Simulation summary

r²SCAN run on Co15Ga17 in I4/mmm (remark: the magnetic order is undecided) finished: net magnetic moment = 0.0 μB/atom